Calculated properties

With OFR2, we obtain for the Al_{W}[0] defect in Nb6WAl (space group Pm-3) (32 atoms per supercell, pure elements as reference) (remark: doubtful: it includes the strain energy of another functional's geometry) a formation energy of -0.97 eV. With LDA, we obtain for the V_{In}[0] defect (site 2 of 5) in In5Al3As8 (space group Cm) (32 atoms per supercell, pure elements as reference) (remark: doubtful: it includes the strain energy of another functional's geometry) a formation energy of 3.51 eV. Calculations on a neutral W vacancy in WTiSiGe3 (space group C2) (36-atom cell, from the pure elements) with r2SCAN yield a formation energy of 1.35 eV. Calculations on a neutral B interstitial in Sr3Au9Ag2 (space group C2/m) (28-atom cell, from the pure elements) with r2SCAN (remark: doubtful) yield a formation energy of 1.68 eV. With LDA, we obtain for the V_{Cd}[0] defect (site 5 of 6) in Cd3STe2 (space group P3m1) (48 atoms per supercell, pure elements as reference) (remark: doubtful) a formation energy of 2.12 eV. With SG4, we obtain for the V_{Mg}[0] defect in MgLa2Pd2 (space group P4/mbm) (30 atoms per supercell, pure elements as reference) (remark: doubtful: it includes the strain energy of another functional's geometry) a formation energy of 1.59 eV. With PBEsol, we obtain for the V_{Si}[0] defect (site 1 of 7) in TaTi7Si7Ge (space group Pm) (32 atoms per supercell, pure elements as reference) a formation energy of 2.19 eV. With r2SCAN, we obtain for the Ga_{P}[0] defect (next to 4 Ga) in InGa2Al3P6 (space group P3m1) (48 atoms per supercell, pure elements as reference) (remark: doubtful) a formation energy of 2.46 eV. Calculations on the V_{Mg}[0] defect in Sr2MgCu3As4 (space group P-4m2) (40 atoms per supercell, pure elements as reference) with HSE06 (remark: doubtful: it includes the strain energy of another functional's geometry) yield a formation energy of 2.26 eV. Calculations on the Nb_{Pd}[0] defect in Ta2Nb5Pd (space group I4/mmm) (32 atoms per supercell, pure elements as reference) with r2SCAN yield a formation energy of 0.48 eV. With r2SCAN, we obtain for the V_{Se}[0] defect (site 3 of 3) in Pt2Se3Te (space group P2/m) (24 atoms per supercell, pure elements as reference) (remark: doubtful: it includes the strain energy of another functional's geometry) a formation energy of 1.86 eV. With MACE-MPA-0 (machine-learned potential), we obtain for the V_{Ti}[0] defect (next to 10 Al and 2 Ti) in Ti2PtAl3 (space group Imma) (24 atoms per supercell, pure elements as reference) a formation energy of 2.21 eV.